{"formula": "a-SiO2 with an OH site density of 4.1 sites/nm²", "case": "MoCl5 adsorbed on a full inhibitor layer of (tert-butyl)(dimethylamino)dimethylsilane (bound by SiMe2(tBu)(NMe2) + H* → SiC6H15* + C2H7N; 2.1 per nm²), surface cell area 1.45 nm²", "xc": "HSE06-D3(BJ)//r2SCAN+rVV10", "remark": "not checked against measurements; one patch of a glass that a learned potential made; the slab has a lower form", "E_ads of the molecule (negative = bound) [eV]": -0.86}